Calculated properties

Cu3PSe4 (I-42m) by vdW-DF (remark: without LO-TO splitting) → highest optical phonon frequency at Γ 305 cm⁻¹
Nb4W2CoNi (No. 166) by MACE-MPA-0 (machine-learned potential) (remark: without LO-TO splitting) → highest optical phonon frequency at Γ 195 cm⁻¹
CoAg (No. 129) by MACE-MPA-0 (machine-learned potential) (remark: without LO-TO splitting) → highest optical phonon frequency at Γ 216 cm⁻¹
Ba5Mg (No. 65) by HISS (remark: without LO-TO splitting) → highest optical phonon frequency at Γ 122 cm⁻¹